Calculated properties

r²SCAN run on interstitial H at the coincidence interface of Al3Sc(111) with N-terminated wurtzite AlN(000-1), one solute atom per 1.16 nm², matched at 4:13 surface cells, rotated by 13.9°, AlN strained by 3.2% and 3.2% (remark: not checked against measurements; an idealized interface, with no sites tried inside the AlN; on the faces it's nearly two separate defects; the conductor would break within itself first; the fracture surfaces are metastable) finished: free-surface segregation energy from an interstitial site in bulk Al3Sc (negative if bound) (solute on the Al3Sc fracture surface) = -1.42 eV